Calculated properties

Task: estimate the r2SCAN+U result for KTl2CeBr6 in No. 14.
Answer: volume 38 Å³ per atom